Within HSE06 hybrid DFT, the neutral Ti vacancy (V_{Ti}) (site 1 of 3) in rhombohedral LiTi3O6 in #146 (40-atom cell) is found to have a total spin magnetic moment of the cell of 0.000 μ_B and a maximum local spin moment of 0.000 μ_B.
Within DFT (PBEsol), Ag substituting for Mg (Ag_{Mg}) (next to 4 Se) in trigonal MgCdSSe in #156 (1 in 8) (remark: doubtful: the moment doesn't fit the electron count, so bands are partly filled on this k-mesh) is found to have a total spin magnetic moment of the cell of 0.751 μ_B and a maximum local spin moment of 0.132 μ_B.
Within rVV10, the neutral Cl vacancy (V_{Cl}) (1-fold site) in monoclinic MnCl4 in #13 (30-atom cell) is found to have a total spin magnetic moment of the cell of 19 μ_B and a maximum local spin moment of 3.413 μ_B.
Vanadium substituting for Ni in rhombohedral LaNiO3 in #167 (1 in 8) was studied in HSE12 (remark: doubtful), where its total spin magnetic moment of the cell equals 3 μ_B and its maximum local spin moment equals 1.689 μ_B.
S substituting for O (site 1 of 4) in HfVO4 in C2/m (1 in 24) was studied in r2SCAN meta-GGA, where its total spin magnetic moment of the cell equals 6 μ_B and its maximum local spin moment equals 0.809 μ_B.
Within BEEF-vdW, Al substituting for Fe in Fe2GaSi in P4/mmm (1 in 16) (remark: doubtful) is found to have a total spin magnetic moment of the cell of 0.002 μ_B.
Within SCAN+rVV10, the neutral Sc vacancy (V_{Sc}) in monoclinic Na2YScSe4 in #10 (32-atom cell) (remark: doubtful: the moment doesn't fit the electron count, so bands are partly filled on this k-mesh) is found to have a total spin magnetic moment of the cell of 2.66 μ_B and a maximum local spin moment of 0.267 μ_B.
Within SCAN+rVV10, Pb substituting for Ga (site 2 of 2) in Ga3Al4BN8 in Cm (1 in 12) is found to have a total spin magnetic moment of the cell of 0.998 μ_B and a maximum local spin moment of 0.236 μ_B.
Within DFT (PBEsol), the neutral F vacancy (V_{F}) (site 3 of 3) in monoclinic SrCuNiF6 in #5 (27-atom cell) is found to have a total spin magnetic moment of the cell of 8 μ_B and a maximum local spin moment of 1.695 μ_B.
Ga substituting for Si (Ga_{Si}) in tetragonal SiS2 (1 in 8) was studied in LAK (remark: doubtful: the moment doesn't fit the electron count, so bands are partly filled on this k-mesh), where its total spin magnetic moment of the cell equals 0.830 μ_B and its maximum local spin moment equals 0.076 μ_B.
Within DFT (PBEsol), S substituting for F (3-fold site) in Na2ThF6 in P321 (1 in 18) is found to have a total spin magnetic moment of the cell of 1 μ_B and a maximum local spin moment of 0.683 μ_B.
Within HSEsol, Cl substituting for Te (Cl_{Te}) (next to 3 As and 3 Sn) in trigonal Sn2As2Te5 in #164 (1 in 20) (remark: doubtful) is found to have a total spin magnetic moment of the cell of 0.500 μ_B and a maximum local spin moment of 0.040 μ_B.
Within DFT (PBEsol), B substituting for C (B_{C}) in tetragonal MnC4N6 in #136 (6.25% B) (remark: not the ground state) is found to have a total spin magnetic moment of the cell of 19 μ_B and a maximum local spin moment of 4.173 μ_B.
H substituting for O (5-fold site) in YAlO3 in Pnma (4.17% H) was studied in r2SCAN meta-GGA, where its total spin magnetic moment of the cell equals 1 μ_B and its maximum local spin moment equals 0.116 μ_B.
Within r2SCAN meta-GGA, Ga substituting for Ni (Ga_{Ni}) (4-fold site) in hexagonal Ni2Mo3O8 in #186 (1 in 4) (remark: doubtful: the moment doesn't fit the electron count, so bands are partly filled on this k-mesh) is found to have a total spin magnetic moment of the cell of 6.53 μ_B and a maximum local spin moment of 1.667 μ_B.
A neutral As vacancy (site 4 of 7) in InGa5AlAs7 in R3m (42-atom cell) was studied in DFT (PBEsol) (remark: doubtful), where its total spin magnetic moment of the cell equals 0.088 μ_B and its maximum local spin moment equals 0.010 μ_B.
Within r2SCAN meta-GGA, N substituting for S (site 2 of 3) in KCeSiS4 in P21/m (6.25% N) is found to have a total spin magnetic moment of the cell of 3 μ_B and a maximum local spin moment of 0.949 μ_B.
Zn substituting for Co (Zn_{Co}) in rhombohedral TlCoF6 in #148 (1 in 4) was studied in HISS, where its total spin magnetic moment of the cell equals 11 μ_B and its maximum local spin moment equals 3.268 μ_B.
Within r2SCAN meta-GGA, As substituting for O (As_{O}) (site 1 of 4) in orthorhombic Sr3Sn2O7 in #63 (1 in 28) is found to have a total spin magnetic moment of the cell of 1 μ_B and a maximum local spin moment of 0.439 μ_B.
Within PBEsol+SOC, Ni substituting for Ga in wurtzite GaN in P63mc (1 in 18) is found to have a total spin magnetic moment of the cell of 2.997 μ_B, a maximum local spin moment of 1.642 μ_B and a magnitude of the largest atomic orbital magnetic moment of 0.118 μ_B.
Within DFT (PBEsol), Br substituting for Se (Br_{Se}) in rhombohedral Mg4SeTe3 in #160 (1 in 4) (remark: doubtful) is found to have a total spin magnetic moment of the cell of 0.342 μ_B and a maximum local spin moment of 0.011 μ_B.
Pb substituting for Al (Pb_{Al}) in monoclinic Na3AlF6 in #14 (1 in 4) was studied in r²SCAN+rVV10, where its total spin magnetic moment of the cell equals 1 μ_B and its maximum local spin moment equals 0.235 μ_B.
Within r²SCAN+D4, Sb substituting for Te (Sb_{Te}) (next to 1 Cd and 3 Zn) in monoclinic CdZn7S6Te2 in #8 (1 in 4) (remark: doubtful) is found to have a total spin magnetic moment of the cell of 0.331 μ_B and a maximum local spin moment of 0.093 μ_B.
Within BLYP, Br substituting for O (Br_{O}) in rutile (TiO2) (6.25% Br) is found to have a total spin magnetic moment of the cell of 0.946 μ_B and a maximum local spin moment of 0.212 μ_B.
Zn substituting for Ga (Zn_{Ga}) in hexagonal GaAlTe2 in #187 (1 in 8) was studied in r²SCAN+D3(BJ) (remark: doubtful: the moment doesn't fit the electron count, so bands are partly filled on this k-mesh), where its total spin magnetic moment of the cell equals 0.556 μ_B and its maximum local spin moment equals 0.028 μ_B.
Li substituting for Al (Li_{Al}) in AlN (1 in 36) was studied in N12, where its total spin magnetic moment of the cell equals 2 μ_B and its maximum local spin moment equals 0.396 μ_B.
Within r²SCAN+rVV10, Ni substituting for Cu (Ni_{Cu}) in monoclinic Ba2Cu2SSe2 in #12 (1 in 8) is found to have a total spin magnetic moment of the cell of 1 μ_B and a maximum local spin moment of 0.884 μ_B.
Be substituting for Mg (site 1 of 2) in Mg2MoInO6 in R3 (1 in 8) was studied in PBE0-1/3, where its total spin magnetic moment of the cell equals 4 μ_B and its maximum local spin moment equals 0.628 μ_B.
Within r2SCAN meta-GGA, Rh substituting for Ca (Rh_{Ca}) in cubic CaF2 in #225 (1 in 8) is found to have a total spin magnetic moment of the cell of 3 μ_B and a maximum local spin moment of 2.340 μ_B.
Within r²SCAN+D3(BJ), Bi substituting for Ti in geikielite (MgTiO3) in R-3 (1 in 8) is found to have a total spin magnetic moment of the cell of 1 μ_B and a maximum local spin moment of 0.171 μ_B.
Within TASK, Ge substituting for P (Ge_{P}) in trigonal LaCrP2O8 in #147 (1 in 6) is found to have a total spin magnetic moment of the cell of 7.999 μ_B and a maximum local spin moment of 2.859 μ_B.
N substituting for O (site 1 of 3) in Mg5ZnO6 in P-4m2 (1 in 12) was studied in r2SCAN meta-GGA, where its total spin magnetic moment of the cell equals 1 μ_B and its maximum local spin moment equals 0.520 μ_B.